{"compound": "Rb2WClI3Br2", "space_group": "Cm", "method": "r²SCAN", "remark": "doubtful: the cell and its end members may not have kept one structure", "ΔE_mix vs. I4mm Rb2WClBr5 and I4mm Rb2WClI5 [meV per atom]": -0.298}